First-principles data

Fe1 Ga4 Ru5 in #123 / r2SCAN / net moment: 0.00 μB/atom
Au1 In1 Rh2 Sc4 in #166 / r2SCAN / resistivity times mean free path along worst axis: 12.8 ×10⁻¹⁶ Ω m²
N4 Nb3 Ti1 in #221 / r2SCAN / interband ε2 (0.5 eV): 37 / interband ε2 (0.75 eV): 18 / interband ε2 (1 eV): 10 / interband ε2 (1.25 eV): 7.2 / interband ε2 (1.5 eV): 5.9 / interband ε2 (2 eV): 4.0
Hg1 Lu3 N1 in #221 / r2SCAN / interband ε2 (0.5 eV): 22 / interband ε2 (0.75 eV): 16 / interband ε2 (1 eV): 13 / interband ε2 (1.25 eV): 11 / interband ε2 (1.5 eV): 10 / interband ε2 (2 eV): 21
Na6 O5 Po1 in #107 / r2SCAN / mean electron mass: 1.00 m_e
PbSe2O5 in P21/c / HSE06 / calculated least direct gap: 4.59 eV / calculated band gap with spin-orbit coupling: 4.39 eV / calculated least direct gap with spin-orbit coupling: 4.44 eV
Cu2 In1 Lu2 in #127 / r2SCAN / energy of formation: -0.43 eV/atom
Br6 Na2 Rb1 U1 in #146 / r²SCAN+U shifted to the HSE06 gap / onset of direct absorption at 1 per μm: 3.19 eV / calculated onset above band gap: 0.04 eV / onset of direct absorption at 10 per μm: 3.46 eV / direct absorption at 589 nm: 0.00 per μm / efficiency of an ideal solar cell 0.5 μm thick by direct absorption: 2.0 %